## amorphous InGaZnO4 (a-InGaZnO4), O atom (bonded to 2 Ga and 1 Zn at 1.80 to 2.00 Å), pristine, quenched model 4
HSE06 on r2SCAN geometries results
remark: such values missed their lab check; a learned potential made the glass
¹⁷O NMR quadrupolar coupling parameter C_Q: 5.91 MHz